trirutile zinc tantalate by GGA-PBEsol (remark: without LO-TO splitting) → top zone-centre optical mode 874 cm⁻¹
SrPt2ZnCd (space group I-4m2), on the lattice of SrPt2ZnIn by r²SCAN → resistivity ρ at 300 K 13.8 uOhm cm
magnetite (Fe3O4) (space group Fd-3m) by SevenNet-0 (machine-learned potential) → lowest optical-branch frequency at the BZ center (negative for an imaginary mode) -427.1 cm⁻¹
Ag2HgSiSTe3 (space group Cm) by DFT-LDA → ΔEf -0.13 eV per atom
SrAu2MgGe (space group Imm2) by r²SCAN → atomic volume 22.2 Å^3/atom
SnN2 (space group Pa-3) by DFT-LDA → computed minimum direct band gap 1.554 eV
AuAg4In (space group P3m1) by GGA-PBEsol → atomic volume 17.7 Å^3/atom
Hf3CB2 (space group #139) by r²SCAN → (ρλ)_c 9.752 10⁻¹⁶ Ω m²